We ran PET-MAD-S 1.6 (machine-learned potential) on ordered W₀.₅Mo₀.₅O₃ (space group P2₁) and found that its volume is 13.7 Å³ per atom.
When SrCu2O3 (space group Cmmm) (-3.6% biaxial strain in the (010) plane, other dimensions held) is calculated with r²SCAN, the density of states within about 0.2 eV of the Fermi level is 0.303 states/eV per atom and the mean in-plane stress, positive in tension is -10.38 GPa.
When ordered In₀.₅Ga₀.₅AlO₃ (space group R3) is calculated with GGA-PBE, the formation energy is -2.29 eV per atom.
When LuGaO₃ (space group P6₃/mmc) (-0.8% (112̄0) biaxial strain) is calculated with GGA-PBE (remark: doubtful), the energy relative to the unstrained cell is 1.393 meV/atom.